Formula  Space group  System  Functional  Result
NiTi₂La  P4/mmm  keeping the LaSc₂Ni lattice  BEEF-vdW  density of states N(E) averaged over approximately EF ± 0.2 eV 2.183 states/eV per atom; ⟨vF⟩ 1.626 10⁵ m/s
BiTlCl₆  P312  -  vdW-DF  formation enthalpy -1.2 eV atom⁻¹
GaAlP₂O₈  C2  -  r2SCAN+D3(BJ)-ATM  highest zone-center phonon frequency of the computed cell 1202 cm^-1; alloy formation enthalpy from the C2221 parent compounds GaPO₄ and AlPO₄ 0.056 meV atom⁻¹
Nb₄CN₃  P2/m  -  HSE12  atomic volume 11 Å3/atom